Formula  Space group  Functional  Refractive index  Birefringence  experimental value
TaAcO4  No. 14  r²SCAN, of the electrons alone, at long wavelengths  2.125  0.044  -
CsZnF3  P63/mmc  r²SCAN, of the electrons alone, at long wavelengths  1.502  0.026  -
ThZnPN  P4/nmm  r²SCAN, of the electrons alone, at long wavelengths  3.237  0.268  -
Zr4Li6S11  No. 12  r²SCAN, of the electrons alone, at long wavelengths  2.683  0.515  -
PbSe  No. 63  r²SCAN, of the electrons alone, at long wavelengths  3.776  1.005  PbSe (Fm-3m): refractive index 4.6 (at 3000 nm)
K2NbO4H  No. 4  r²SCAN, of the electrons alone, at long wavelengths  1.922  0.236  -
ordered AgBr0.5Cl0.5  No. 123  r²SCAN, of the electrons alone  2.206  0.002  -
NaCdP  P63/mmc  r²SCAN, of the electrons alone, at long wavelengths  3.138  0.748  -
W3Sr2Rb2O12  No. 5  r²SCAN, of the electrons alone, at long wavelengths  1.646  0.047  -
CaSnP2Se6  P-1  r²SCAN, of the electrons alone, at long wavelengths  2.833  0.118  -
CuSb5S8  No. 2  r²SCAN, of the electrons alone, at long wavelengths  3.407  0.584  -
BaSbAsO6  No. 149  r²SCAN, of the electrons alone, at long wavelengths  1.815  0.128  -